1. clean m-ZrO2(-111), surface Zr atom (bonded to 6 O, and to N of the adsorbate; 0.8 Å below the adsorbate-free surface's top heavy atom; one of 2 alike) beside intact adsorbed SiH2(NHtBu)2, adsorbed at a surface density of 0.75 × 10¹⁴ per cm²: PBEsol ΔSCF on r2SCAN+rVV10 geometries (remark: its lab check passed, but had no case like this; its calibration, in a metal, may not carry over; less sure for a transition metal in a compound) Zr 3d5/2 BE (vs. E_vac of the adsorbate-free surface, one-point calibration to experiment) 186.35 eV